Calculated properties

At the G₀W₀@r²SCAN (with r²SCAN's spin-orbit coupling added) level, ordered InTe0.5Se0.5 (space group P-3m1) shows a calculated direct bandgap Eg,dir (G0W0 with SOC) of 1.08 eV and a lowest direct bandgap relative to the fundamental bandgap (one-shot GW with spin-orbit interaction) of 0.00 eV.
According to G₀W₀@r²SCAN (with r²SCAN's spin-orbit coupling added), chalcopyrite SnMgAs2 has a calculated direct bandgap Eg,dir (G0W0 with SOC) of 1.36 eV and a lowest direct bandgap relative to the fundamental bandgap (one-shot GW with spin-orbit interaction) of 0.00 eV.
According to G₀W₀@r²SCAN (with r²SCAN's spin-orbit coupling added), the cadmium beryllium selenide CdBeSe2 (space group Pna21) has a calculated direct bandgap Eg,dir (G0W0 with SOC) of 3.18 eV and a lowest direct bandgap relative to the fundamental bandgap (one-shot GW with spin-orbit interaction) of 0.00 eV.
According to G₀W₀@r²SCAN (with r²SCAN's spin-orbit coupling added), Al3Sr3Ge2SbO14 (space group P321) has a calculated direct bandgap Eg,dir (G0W0 with SOC) of 6.64 eV and a lowest direct bandgap relative to the fundamental bandgap (one-shot GW with spin-orbit interaction) of 0.07 eV.
According to G₀W₀@r²SCAN (with r²SCAN's spin-orbit coupling added), the lanthanum silver telluride LaAgTe2 (space group P2/m) has a calculated direct bandgap Eg,dir (G0W0 with SOC) of 1.74 eV and a lowest direct bandgap relative to the fundamental bandgap (one-shot GW with spin-orbit interaction) of 0.43 eV.
According to G₀W₀@r²SCAN (with r²SCAN's spin-orbit coupling added), intermetallic La3Au3Bi4 (space group I-43d) has a calculated direct bandgap Eg,dir (G0W0 with SOC) of 0.54 eV and a lowest direct bandgap relative to the fundamental bandgap (one-shot GW with spin-orbit interaction) of 0.08 eV.
At the G₀W₀@r²SCAN (with r²SCAN's spin-orbit coupling added) level, Pb2Sb2Te5 (space group P-3m1) shows a calculated direct bandgap Eg,dir (G0W0 with SOC) of 0.21 eV and a lowest direct bandgap relative to the fundamental bandgap (one-shot GW with spin-orbit interaction) of 0.00 eV.
At the G₀W₀@r²SCAN (with r²SCAN's spin-orbit coupling added) level, orthorhombic Ca2Ge shows a calculated direct bandgap Eg,dir (G0W0 with SOC) of 0.92 eV and a lowest direct bandgap relative to the fundamental bandgap (one-shot GW with spin-orbit interaction) of 0.00 eV.
At the G₀W₀@r²SCAN (with r²SCAN's spin-orbit coupling added) level, ZnHfN2 (space group Pna21) shows a calculated direct bandgap Eg,dir (G0W0 with SOC) of 4.29 eV and a lowest direct bandgap relative to the fundamental bandgap (one-shot GW with spin-orbit interaction) of 0.58 eV.
At the G₀W₀@r²SCAN (with r²SCAN's spin-orbit coupling added) level, TaRbSBr4 (space group C2) shows a calculated direct bandgap Eg,dir (G0W0 with SOC) of 3.77 eV and a lowest direct bandgap relative to the fundamental bandgap (one-shot GW with spin-orbit interaction) of 0.17 eV.
According to G₀W₀@r²SCAN (with r²SCAN's spin-orbit coupling added), the mercury rhodium sulfide HgRh2S4 (space group Fd-3m) has a calculated direct bandgap Eg,dir (G0W0 with SOC) of 1.35 eV and a lowest direct bandgap relative to the fundamental bandgap (one-shot GW with spin-orbit interaction) of 0.04 eV.
According to G₀W₀@r²SCAN (with r²SCAN's spin-orbit coupling added), rock-salt SrO has a calculated direct bandgap Eg,dir (G0W0 with SOC) of 5.70 eV and a lowest direct bandgap relative to the fundamental bandgap (one-shot GW with spin-orbit interaction) of 0.10 eV.
According to G₀W₀@r²SCAN, Li2SiF6 (space group P321) has a calculated direct bandgap Eg,dir (G0W0 with SOC) of 14.45 eV and a lowest direct bandgap relative to the fundamental bandgap (one-shot GW with spin-orbit interaction) of 0.00 eV.
According to G₀W₀@r²SCAN (with r²SCAN's spin-orbit coupling added), the lead zirconium oxide PbZrO4 (space group P2/c) has a calculated direct bandgap Eg,dir (G0W0 with SOC) of 3.54 eV and a lowest direct bandgap relative to the fundamental bandgap (one-shot GW with spin-orbit interaction) of 0.15 eV.
At the G₀W₀@r²SCAN (with r²SCAN's spin-orbit coupling added) level, the cadmium arsenide CdAs2 (space group I4122) shows a calculated direct bandgap Eg,dir (G0W0 with SOC) of 1.54 eV and a lowest direct bandgap relative to the fundamental bandgap (one-shot GW with spin-orbit interaction) of 0.60 eV.
According to G₀W₀@r²SCAN (with r²SCAN's spin-orbit coupling added), Ge2P2S6 (space group Pc) has a calculated direct bandgap Eg,dir (G0W0 with SOC) of 3.35 eV and a lowest direct bandgap relative to the fundamental bandgap (one-shot GW with spin-orbit interaction) of 0.07 eV.
At the G₀W₀@r²SCAN (with r²SCAN's spin-orbit coupling added) level, the sodium platinum indium oxide Na3PtIn3O8 (space group R-3m) shows a calculated direct bandgap Eg,dir (G0W0 with SOC) of 3.83 eV and a lowest direct bandgap relative to the fundamental bandgap (one-shot GW with spin-orbit interaction) of 0.00 eV.
According to G₀W₀@r²SCAN (with r²SCAN's spin-orbit coupling added), YAlSe3 (space group Pm) has a calculated direct bandgap Eg,dir (G0W0 with SOC) of 3.03 eV and a lowest direct bandgap relative to the fundamental bandgap (one-shot GW with spin-orbit interaction) of 0.02 eV.
At the G₀W₀@r²SCAN (with r²SCAN's spin-orbit coupling added) level, Zn2GeSe4 (space group I-4) shows a calculated direct bandgap Eg,dir (G0W0 with SOC) of 2.24 eV and a lowest direct bandgap relative to the fundamental bandgap (one-shot GW with spin-orbit interaction) of 0.00 eV.
According to G₀W₀@r²SCAN (with r²SCAN's spin-orbit coupling added), SbAsSe3 (space group Pnma) has a calculated direct bandgap Eg,dir (G0W0 with SOC) of 0.87 eV and a lowest direct bandgap relative to the fundamental bandgap (one-shot GW with spin-orbit interaction) of 0.04 eV.
At the G₀W₀@r²SCAN (with r²SCAN's spin-orbit coupling added) level, the calcium palladium oxide Ca2PdO3 (space group Immm) shows a calculated direct bandgap Eg,dir (G0W0 with SOC) of 2.58 eV and a lowest direct bandgap relative to the fundamental bandgap (one-shot GW with spin-orbit interaction) of 0.57 eV.
At the G₀W₀@r²SCAN (with r²SCAN's spin-orbit coupling added) level, Hg2AgBS4 (space group Pmn21) shows a calculated direct bandgap Eg,dir (G0W0 with SOC) of 1.63 eV and a lowest direct bandgap relative to the fundamental bandgap (one-shot GW with spin-orbit interaction) of 0.00 eV.
According to G₀W₀@r²SCAN (with r²SCAN's spin-orbit coupling added), the thallium mercury telluride Tl2Hg3Te4 (space group C2/c) has a calculated direct bandgap Eg,dir (G0W0 with SOC) of 1.28 eV and a lowest direct bandgap relative to the fundamental bandgap (one-shot GW with spin-orbit interaction) of 0.00 eV.
According to G₀W₀@r²SCAN (with r²SCAN's spin-orbit coupling added), the magnesium zinc arsenide Mg2ZnAs2 (space group P3m1) has a calculated direct bandgap Eg,dir (G0W0 with SOC) of 1.62 eV and a lowest direct bandgap relative to the fundamental bandgap (one-shot GW with spin-orbit interaction) of 0.26 eV.
According to G₀W₀@r²SCAN (with r²SCAN's spin-orbit coupling added), cubic InP (space group F-43m) has a calculated direct bandgap Eg,dir (G0W0 with SOC) of 1.60 eV and a lowest direct bandgap relative to the fundamental bandgap (one-shot GW with spin-orbit interaction) of 0.00 eV.
At the G₀W₀@r²SCAN (with r²SCAN's spin-orbit coupling added) level, Ba6Rb2Sb5HO (space group I4/mcm) shows a calculated direct bandgap Eg,dir (G0W0 with SOC) of 1.95 eV and a lowest direct bandgap relative to the fundamental bandgap (one-shot GW with spin-orbit interaction) of 0.11 eV.
According to G₀W₀@r²SCAN (with r²SCAN's spin-orbit coupling added), the mercury zinc telluride HgZn2Te3 (space group Cc) has a calculated direct bandgap Eg,dir (G0W0 with SOC) of 1.30 eV and a lowest direct bandgap relative to the fundamental bandgap (one-shot GW with spin-orbit interaction) of 0.00 eV.
At the G₀W₀@r²SCAN (with r²SCAN's spin-orbit coupling added) level, the thallium indium gallium telluride TlIn2GaTe4 (space group I222) shows a calculated direct bandgap Eg,dir (G0W0 with SOC) of 0.72 eV and a lowest direct bandgap relative to the fundamental bandgap (one-shot GW with spin-orbit interaction) of 0.05 eV.
According to G₀W₀@r²SCAN (with r²SCAN's spin-orbit coupling added), Ra3Se2O9 (space group P63/mmc) has a calculated direct bandgap Eg,dir (G0W0 with SOC) of 4.57 eV and a lowest direct bandgap relative to the fundamental bandgap (one-shot GW with spin-orbit interaction) of 0.00 eV.
According to G₀W₀@r²SCAN (with r²SCAN's spin-orbit coupling added), the cesium potassium tin sulfide CsKSnS3 (space group C2/m) has a calculated direct bandgap Eg,dir (G0W0 with SOC) of 4.36 eV and a lowest direct bandgap relative to the fundamental bandgap (one-shot GW with spin-orbit interaction) of 0.09 eV.
At the G₀W₀@r²SCAN (with r²SCAN's spin-orbit coupling added) level, ordered ZnTe0.5Se0.5 (space group I-42d) shows a calculated direct bandgap Eg,dir (G0W0 with SOC) of 2.38 eV and a lowest direct bandgap relative to the fundamental bandgap (one-shot GW with spin-orbit interaction) of 0.00 eV.
According to G₀W₀@r²SCAN (with r²SCAN's spin-orbit coupling added), ordered Cd0.2Zn0.8Te (space group I-4) has a calculated direct bandgap Eg,dir (G0W0 with SOC) of 2.09 eV and a lowest direct bandgap relative to the fundamental bandgap (one-shot GW with spin-orbit interaction) of 0.00 eV.